We ran r2SCAN meta-GGA on the (110) surface of MgNi2Ga (Fm-3m) (8.3 Å film) and found that its surface energy per unit area is 1.30 J/m².
We ran optB88-vdW on the (110) surface plane of tetragonal CCr2NNb2 (P4mm) (8.6 Å film) (remark: doubtful: it includes the strain energy of another functional's geometry) and found that its surface energy per unit area is 2.17 J/m².
When the (001) surface plane of B1 scandium nitride (6.7 Å film) is calculated with PW91 (remark: doubtful: it includes the strain energy of another functional's geometry), the surface energy per unit area is 1.15 J/m².
When the (100) surface plane of tetragonal ordered Si2.5Ge1.5C (I-4m2) (3.6 Å film) is calculated with PET-OMAD-S (machine-learned potential), the surface energy per unit area is 0.90 J/m².
We ran GGA-PBEsol on the (100) surface plane of monoclinic AlInO3 (C2/m) (12.6 Å film) and found that its surface energy per unit area is 0.50 J/m².
When the (10-10) surface plane of trigonal MgO6Zn5 (P31m) (9.9 Å film) is calculated with GGA-PBE, the surface energy per unit area is 0.90 J/m².
We ran r2SCAN meta-GGA on the (10-10) surface plane of w-boron nitride (P63mc) (11.0 Å film) and found that its surface energy per unit area is 2.16 J/m².
When the (001) surface plane of monoclinic ordered RuGe0.5Si0.5 (P21) (9.7 Å film) is calculated with GGA-PBE, the surface energy per unit area is 2.09 J/m².
When the (100) surface plane of tetragonal dimanganese antimonide (Mn2Sb) (P4/nmm) (7.7 Å film) is calculated with GGA-PBEsol (remark: not the ground state; doubtful: the cells may differ in a second way, such as a distortion that only some of them made, so their differences needn't come from the stated change), the surface energy per unit area is 1.38 J/m².
When the (100) surface plane of tetragonal CoNiPd (I4mm) (3.9 Å film) is calculated with PET-OMat-S (machine-learned potential), the surface energy per unit area is 2.02 J/m².
When the (010) surface plane of rhombohedral ordered CdSe0.2Te0.8 (R3m) (9.3 Å film) is calculated with r2SCAN meta-GGA (remark: doubtful: it includes the strain energy of another functional's geometry), the surface energy per unit area is 0.26 J/m².
When the (110) surface of TiRuNiGa (P4mm) (4.3 Å film) is calculated with GGA-PBEsol, the surface energy per unit area is 1.85 J/m².
We ran GGA-PBEsol on the (110) surface plane of tetragonal AlCoNbRu (P4mm) (8.7 Å film) and found that its surface energy per unit area is 2.03 J/m².
We ran GGA-PBE on the (11-20) surface plane of trigonal C2Cs2Pd (P-3m1) (8.6 Å film) and found that its surface energy per unit area is 0.27 J/m².
We ran PET-OMat-S (machine-learned potential) on the (010) surface plane of monoclinic chromium(II) fluoride (CrF2) (P21/c) (9.3 Å film) and found that its surface energy per unit area is 0.75 J/m².
When the (11-20) surface of Ca2P (R-3m) (14.6 Å film) is calculated with GGA-PBE, the surface energy per unit area is 0.64 J/m².
We ran PET-OMAD-S (machine-learned potential) on the (001) surface of MgO (Fm-3m) (17.0 Å film) and found that its surface energy per unit area is 0.96 J/m². When it is measured, the surface energy is 1.2 J/m² ((001) face, extrapolated to 0 K).
When the (010) surface of Bi3SbSe2Te4 (Cm) (6.4 Å film) is calculated with GGA-PBEsol, the surface energy per unit area is 0.42 J/m².
When the (010) surface of AuCu3Sn4 (C2/m) (4.2 Å film) is calculated with r2SCAN meta-GGA (remark: doubtful: it includes the strain energy of another functional's geometry), the surface energy per unit area is 0.78 J/m².
We ran rev-vdW-DF2 on the (010) surface plane of orthorhombic GeSiTi (Fdd2) (10.8 Å film) (remark: doubtful: it includes the strain energy of another functional's geometry) and found that its surface energy per unit area is 1.89 J/m².
When the (101) surface plane of tetragonal Co2EuSi2 (I4/mmm) (3.6 Å film) is calculated with GGA-PBE, the surface energy per unit area is 1.80 J/m².
When the (100) surface plane of orthorhombic ordered Mg0.5Zn0.5F2 (Cmmm) (13.4 Å film) is calculated with GGA-PBE, the surface energy per unit area is 0.45 J/m².
We ran PET-OMat-S (machine-learned potential) on the (100) surface plane of tetragonal As2LaRh2 (P4/nmm) (6.5 Å film) and found that its surface energy per unit area is 0.94 J/m².
We ran Stillinger-Weber (force field) on the (110) surface plane of zinc-blende ZnTe (10.9 Å film) and found that its surface energy per unit area is 0.72 J/m². In the lab, it shows a surface energy of 0.56 J/m² ((110) face, fracture energy, fracture experiments).